Simulation summary

With GGA-PBEsol, we obtain for MoTi2N3 (#123) (remark: doubtful: the cell and its end members may not have kept one structure) an energy of mixing from MoN and TiN in the Pm-3m structure of -17.93 meV/atom.